Simulation summary

PBEsol+DMFT gives the point defect Co(P) in chalcopyrite-type CuPN2 (1-in-8 replacement) a maximum dynamically screened moment of a d shell in the paramagnetic state of 1.109 μB and a highest instantaneous on-site magnetic moment of the d electrons of 1.766 μB. PBEsol+DMFT gives the point defect O(C) in tetragonal Mn3GeC in No. 140 (1-in-8 replacement) a maximum dynamically screened moment of a d shell in the paramagnetic state of 1.542 μB and a highest instantaneous on-site magnetic moment of the d electrons of 2.503 μB. PBEsol+DMFT gives hexagonal Hf3Zr3MnSn2 in No. 189 a maximum dynamically screened moment of a d shell in the paramagnetic state of 0.452 μB and a highest instantaneous on-site magnetic moment of the d electrons of 2.014 μB. PBEsol+DMFT gives the point defect v(S)⁰ (site 6 of 8) in trigonal VMo2TaS8 in No. 156 (periodic cell with 36 atoms) a maximum dynamically screened moment of a d shell in the paramagnetic state of 0.525 μB and a highest instantaneous on-site magnetic moment of the d electrons of 1.824 μB. PBEsol+DMFT gives tetragonal Hf6VCN6 in No. 139 a maximum dynamically screened moment of a d shell in the paramagnetic state of 0.613 μB and a highest instantaneous on-site magnetic moment of the d electrons of 1.868 μB. PBEsol+DMFT gives trigonal La3CoAl3Sn2 in No. 157 a maximum dynamically screened moment of a d shell in the paramagnetic state of 0.283 μB and a highest instantaneous on-site magnetic moment of the d electrons of 1.480 μB. PBEsol+DMFT predicts that monoclinic In3Ti2SnO6 in No. 12 has a maximum dynamically screened moment of a d shell in the paramagnetic state of 0.552 μB, a highest instantaneous on-site magnetic moment of the d electrons of 1.477 μB and an effective mass enhancement of 1.702. PBEsol+DMFT gives orthorhombic BaMo2F8 (010) in No. 71 (film thickness 4.2 Å) (remark: not the ground state) a maximum dynamically screened moment of a d shell in the paramagnetic state of 2.876 μB and a highest instantaneous on-site magnetic moment of the d electrons of 2.969 μB.